Calculated properties

Compound & Space group & System & Functional & Remark & Computed smallest valence-to-conduction band gap at the same k-point [eV] & experimental value \\
\hline
SrPb2O2I2 & C2/m & +3% biaxial strain in the (001) plane, other dimensions held & DD-r²SCANH+SOC & - & 3.916 & - \\
BeHg$_2$ZnTe$_4$ & Pmm2 & - & GGA-PBEsol & - & 0.424 & - \\
Cd2Sc3InO8 & R-3m & - & revM11 & - & 9.685 & - \\
zincblende Sn$_{0.5}$Ge$_{0.5}$ & - & under 1.5 GPa pressure & HSE06 & doubtful & 0.207 & - \\
AuLaO2 & R-3m & on the lattice of AgLaO2 & optPBE-vdW & - & 3.056 & - \\
27R-SiC & R3m & -1.6% biaxial strain in the (0001) plane & r²SCAN & - & 3.602 & unstrained SiC (3C, F-43m): smallest direct gap 6.0 eV (298 K) \\
antifluorite lithium oxide & - & -3% equibiaxial strain in (110) & MN15-L & - & 6.077 & - \\
LiTlZrF6 & P312 & -1.5% biaxial strain in the (0001) plane & PBEsol0 & - & 7.585 & - \\
Sr$_6$Bi$_3$IBr$_2$ & C2/m & +4.5% equibiaxial strain in (001) & optB88-vdW & - & 0.639 & - \\
Cd5S2Te3 & I-4m2 & - & r²SCAN & - & 1.021 & - \\
Mg$_4$AsPN$_6$ & Cm & - & optPBE-vdW & - & 3.462 & - \\
calcite-type magnesium carbonate & - & - & HSE06 & - & 7.572 & - \\
beta-tungsten disilicide & - & uniaxial [1$\bar{1}$00] strain of +0.5% & sX-LDA & - & 0.899 & - \\
ordered Mg$_{0.2}$Zn$_{0.8}$S$_{0.8}$Se$_{0.2}$ & R3m & - & LC-ωPBE & - & 7.612 & - \\
TiGeO4 & I-4m2 & - & AM05 & - & 2.616 & - \\
BaLaS$_2$F & P4/nmm & - & optPBE-vdW & - & 0.657 & - \\